Calculated properties

With r2SCAN, we obtain for a Ga atom (bonded to 4 O; 3.58 Å from the defect) at interstitial H (charge -1; as a hydroxyl; nearest metals Zn at 2.7 Å, In at 2.7 Å, Ga at 3.0 Å, Ga at 3.1 Å and In at 3.2 Å) in InGaZnO4 (amorphous, low density, 5.24 g/cm³) (remark: such values missed their lab check; a learned potential made the glass; metals trap two of the electrons, and in HSE06 such forms are almost never as stable as charge +1; includes a lasting rearrangement of the glass; the sign means little, as η is near 1) a ⁷¹Ga QCC (C_Q) of -17.9 MHz and a η (EFG) of 0.91. Calculations on a Ga atom (bonded to 5 O; 3.86 Å from the defect) at an O vacancy (charge +2; the missing O was bonded to 1 In, 1 Ga and 1 Zn; nearest metals Zn at 2.4 Å, In at 2.5 Å, Ga at 2.8 Å, Zn at 3.1 Å and Zn at 3.3 Å) in a-In–Ga–Zn–O with cation ratio In:Ga:Zn = 1:3:2 with HSE06 on r2SCAN geometries (remark: such values missed their lab check; a learned potential made the glass) yield a ⁷¹Ga QCC (C_Q) of 31.2 MHz. With r2SCAN with semicore states, we obtain for a Ga atom (bonded to 4 O at 1.79 to 1.94 Å) in a-In–Ga–Zn–O with cation ratio In:Ga:Zn = 1:2:1 (defect-free, quenched sample 4) (remark: such values missed their lab check; a learned potential made the glass; the sign means little, as η is near 1) a ⁷¹Ga QCC (C_Q) of -21.7 MHz. With LAK on r2SCAN geometries, we obtain for a Ga atom (bonded to 4 O at 1.79 to 1.91 Å) in a-In–Ga–Zn–O with cation ratio In:Ga:Zn = 1:3:6 (defect-free, quenched sample 4) (remark: such values missed their lab check; a learned potential made the glass) a ⁷¹Ga QCC (C_Q) of -18.2 MHz. With r2SCAN, we obtain for a Ga atom (bonded to 4 O; 3.76 Å from the defect) at an O vacancy (charge 0; the missing O was bonded to 3 Ga; nearest metals Ga at 1.6 Å, Ga at 1.6 Å, Ga at 1.9 Å, Ga at 3.4 Å and Ga at 3.5 Å) in amorphous Ga2O3 (remark: such values missed their lab check; a learned potential made the glass) a ⁷¹Ga QCC (C_Q) of 9.2 MHz and a η (EFG) of 0.74. Calculations on a Ga atom (bonded to 4 O at 1.82 to 1.86 Å) in amorphous InGaO_x (In/Ga = 1/1) (defect-free, quenched sample 3) with LAK on r2SCAN geometries (remark: such values missed their lab check; a learned potential made the glass) yield a ⁷¹Ga QCC (C_Q) of 13.6 MHz. Calculations on a Ga atom (bonded to 5 O at 1.79 to 2.22 Å) in amorphous GaZnO_x (Ga/Zn = 5/1) (defect-free, quenched sample 1) with LAK on r2SCAN geometries (remark: such values missed their lab check; a learned potential made the glass; the sign means little, as η is near 1) yield a ⁷¹Ga QCC (C_Q) of 24.7 MHz. Calculations on a Ga atom (bonded to 4 O; 3.87 Å from the defect) at an O vacancy (charge 0; the missing O was bonded to 1 In, 1 Ga and 1 Zn; nearest metals Ga at 1.5 Å, Zn at 1.6 Å, In at 2.2 Å, Zn at 3.3 Å and Zn at 3.4 Å) in a-In–Ga–Zn–O with cation ratio In:Ga:Zn = 2:1:2 with HSE06 on r2SCAN geometries (remark: such values missed their lab check; a learned potential made the glass) yield a ⁷¹Ga QCC (C_Q) of -20.3 MHz. Calculations on a Ga atom (bonded to 4 O; 3.72 Å from the defect) at an O vacancy holding one H (charge +1; as H on metal; the missing O was bonded to 2 Ga and 1 Zn; nearest metals Zn at 1.9 Å, Ga at 2.1 Å, Ga at 2.2 Å, Ga at 3.2 Å and Zn at 3.2 Å) in amorphous GaZnO_x (Ga/Zn = 1/1) with r2SCAN (remark: such values missed their lab check; a learned potential made the glass) yield a ⁷¹Ga QCC (C_Q) of 14.7 MHz and a η (EFG) of 0.75. With LAK on r2SCAN geometries, we obtain for a Ga atom (bonded to 4 O at 1.80 to 1.95 Å) in a-In–Ga–Zn–O with cation ratio In:Ga:Zn = 3:1:2 (defect-free, quenched sample 7) (remark: such values missed their lab check; a learned potential made the glass) a ⁷¹Ga QCC (C_Q) of 22.5 MHz. With HSE06 on r2SCAN geometries, we obtain for a Ga atom (with a share of the trapped electrons; neighbours O at 1.87, 1.89 and 1.97 Å; nearest metal Ga at 2.38 Å; 3.97 Å from the defect) at interstitial H (charge -1; as a hydroxyl; nearest metals Ga at 2.4 Å, Ga at 2.4 Å, Ga at 2.5 Å, Ga at 2.5 Å and Ga at 2.6 Å) in amorphous Ga-Zn oxide (Ga:Zn = 2:1) (remark: such values missed their lab check; a learned potential made the glass; metals trap two of the electrons, and in HSE06 such forms are almost never as stable as charge +1) a ⁷¹Ga QCC (C_Q) of 30.4 MHz and a η (EFG) of 0.36. Calculations on a Ga atom (bonded to 4 O; 3.26 Å from the defect) at an O vacancy (charge +2; the missing O was bonded to 2 In, 1 Ga and 1 Zn; nearest metals Zn at 2.0 Å, In at 2.2 Å, Ga at 2.3 Å, In at 2.6 Å and Zn at 3.1 Å) in a-In–Ga–Zn–O with cation ratio In:Ga:Zn = 4:2:3 with HSE06 on r2SCAN geometries (remark: such values missed their lab check; a learned potential made the glass) yield a ⁷¹Ga QCC (C_Q) of 21.3 MHz. With HSE06 on r2SCAN geometries, we obtain for a Ga atom (bonded to 4 O; 3.58 Å from the defect) at an O vacancy (charge 0; the missing O was bonded to 1 In and 3 Zn; nearest metals In at 1.6 Å, Zn at 1.8 Å, Zn at 2.3 Å, Zn at 2.4 Å and Ga at 3.6 Å) in a-In–Ga–Zn–O with cation ratio In:Ga:Zn = 1:1:2 (remark: such values missed their lab check; a learned potential made the glass) a ⁷¹Ga QCC (C_Q) of -18.5 MHz. Calculations on a Ga atom (bonded to 4 O at 1.82 to 1.90 Å) in a-In–Ga–Zn–O with cation ratio In:Ga:Zn = 1:1:4 (defect-free, quenched sample 1) with HSE06 on r2SCAN geometries (remark: such values missed their lab check; a learned potential made the glass) yield a ⁷¹Ga QCC (C_Q) of 7.9 MHz. With r2SCAN, we obtain for a Ga atom (bonded to 5 O; 2.83 Å from the defect) at interstitial H (charge -1; as a hydroxyl; nearest metals Ga at 2.6 Å, Ga at 2.6 Å, Ga at 2.7 Å, Ga at 2.8 Å and Ga at 2.8 Å) in amorphous InGaO_x (In/Ga = 1/5) (remark: such values missed their lab check; a learned potential made the glass; metals trap two of the electrons, and in HSE06 such forms are almost never as stable as charge +1; includes a lasting rearrangement of the glass) a ⁷¹Ga QCC (C_Q) of 9.9 MHz and a η (EFG) of 0.57. Calculations on a Ga atom (bonded to 4 O; 3.44 Å from the defect) at interstitial H (charge -1; as H on metal; nearest metals In at 1.9 Å, In at 1.9 Å, In at 2.9 Å, Zn at 3.3 Å and Ga at 3.4 Å) in a-In–Ga–Zn–O with cation ratio In:Ga:Zn = 2:1:1 with LAK on r2SCAN geometries (remark: such values missed their lab check; a learned potential made the glass; usually not the lowest form at this charge) yield a ⁷¹Ga QCC (C_Q) of 16.1 MHz.